Computed values

1. dimer-reconstructed (100) face of Si0.5Ge0.5 with OH bound to each dimer's silicon atom and H to its germanium partner, alternating sides along the row, etch step (*Ge)(*GeH)(*Si)Si(OH) + HBr(g) → (*Ge)(*GeH)SiBr(OH) + *SiH (HBr breaking the Si-Si back bond), initial d(Si–O) = 1.66 Å, d(Si–Si) = 2.36 Å, d(Si–Ge) = 2.40 and 2.47 Å at the reacting Si, 2.36 Å bond cleaved, 1.22 nm² supercell: rev-vdW-DF2//r2SCAN+rVV10 (remark: r2SCAN+rVV10 missed its lab check on barriers; a lower path may exist; one random arrangement of the alloy; other bonds change too) barrier height ΔE‡ above the adsorbed pre-reaction complex 1.05 eV, E(TS) − E(separated reactants) 0.60 eV, activation energy of the reverse reaction 1.25 eV
2. gas-phase reaction V(OEt)4 → V(OEt)3 + OEt: ωB97M(2)//PBE0-D3(BJ) (remark: not checked against measurements) bond dissociation enthalpy at 298 K 362.8 kJ/mol
3. oxidation of the Ge–H bond in the germanium cluster model Ge(GeH3)(OH)2-H by HO2⁻ in water, microsolvated by 3 additional H2O, c(etchant) = 1 mol/L, oxidation in multiple steps: ωB97M-V/C-PCM//B3LYP-D4 (remark: this method missed its lab check; probably too high, as this functional overestimates saddles with a long O-O bond) ΔG(TS2) vs. separated reactants (H–O forming, Ge–H and O–O breaking, 25 °C) 94.5 kJ/mol
4. m-HfO2, rhodium substituting for hafnium (Rh_Hf), μ_tot(q = 0) = 1 μB, μ_tot(q = -1) = 0 μB: HSE (remark: the host also self-traps holes; such values missed their lab check) emission bandwidth at 0 K for hole capture by a center of charge -1 0.50 eV